Calculations on oxygen vacancy in amorphous In–Ga–O (In:Ga = 1:2) (site average, E_F at the conduction-band edge, referenced to ½O2) with DD-PBE0 (remark: a learned potential made the glass; not checked against measurements) yield an energy required to form the defect in charge state +2 of 4.72 eV.
With PBEsol, we obtain for an interstitial lithium atom (Li_i) in zincblende gallium(III) phosphide (in the lowest-energy configuration along its migration path) (remark: not checked against measurements) a principal value of the isotropic elastic dipole tensor, P, for q = +1 and E_F = E_VBM (positive = expansive) of 4.6 eV.
With detailed balance with unit sticking on optB88-vdW//rev-vdW-DF2, we obtain for SiI3OCH(CH3)2 on a C54 TiSi2(131) surface terminated by both Si and Ti atoms (indexed with a < b < c) (remark: the same calculation in rev-vdW-DF2 missed its lab check on binding energies; an adsorbate has partly split; some starts fell apart, so it may be short-lived) a lg(k_des/s⁻¹) at T = 200 °C of -12.8, a lg(k_des/s⁻¹) at T = 300 °C of -7.4 and a lg(k_des/s⁻¹) at T = 400 °C of -3.7.
With r2SCAN, we obtain for an O atom (bonded to 2 In and 1 Ga; 2.71 Å from the defect) at an O vacancy holding one H (charge +1; as H on metal; the missing O was bonded to 1 In and 2 Ga; nearest metals Ga at 1.8 Å, Ga at 2.2 Å, In at 2.5 Å, Ga at 2.8 Å and In at 3.6 Å) in amorphous ternary oxide containing indium and gallium in a mole ratio of 1 to 1 (remark: not checked against measurements; a learned potential made the glass; without the cell's charged background, about 0.2 eV higher per unit of positive charge; with the core hole its sign may differ) an initial-state O 1s core-level binding energy shift relative to the O average in the defect-free film of -0.32 eV and a ΔE_B(O 1s, initial state) with respect to the same site in the defect-free cell of 0.24 eV.
With RPBE//rev-vdW-DF2, we obtain for *SiCl2CH3 → *SiClCH3 + *Cl on NiSi2(111) (Si-terminated) an activation energy from the adsorbed reactant of 1.05 eV.
With HSE06 on r²SCAN+rVV10 geometries, we obtain for polar orthorhombic (Pca2_1) ZrO2, Si on 6.25% of cation sites, uncompensated O vacancies on 1.56% of O sites (zero stress, single Zr30Si2O63 SQS, homogeneous polarization switching via the tetragonal phase) a theoretical bandgap energy (at the transition state) of 1.9 eV.
Calculations on I on C's site in 3C-SiC [F-43m] (charge +3, no free-carrier scattering, 1e20 defects/cm³) with PBEsol (partly with r²SCAN force constants) + T-matrix and Boltzmann transport (remark: the same calculation in r2SCAN missed its lab check on dopants that give free carriers; the defect's scattering is probably a little low; from a small supercell, whose images affect the defect strongly) yield a mean phonon-defect scattering rate τ⁻¹ at a frequency of 2 THz of 2.6 ns⁻¹, a mean phonon-defect scattering rate τ⁻¹ at a frequency of 3 THz of 58 ns⁻¹, a mean phonon-defect scattering rate τ⁻¹ at a frequency of 4 THz of 590 ns⁻¹, a mean phonon-defect scattering rate τ⁻¹ at a frequency of 6 THz of 71 ns⁻¹, a mean phonon-defect scattering rate τ⁻¹ at a frequency of 8 THz of 140 ns⁻¹ and a mean phonon-defect scattering rate τ⁻¹ at a frequency of 12 THz of 150 ns⁻¹.
Calculations on the dissociation of Fe(CO)3⁺ into Fe(CO)2⁺ and CO in the gas phase with ωB97M-V//ωB97X-D3(BJ) (remark: not checked against measurements; unsure, as CCSD(T) disagrees) yield an E_diss at 0 K of 0.79 eV.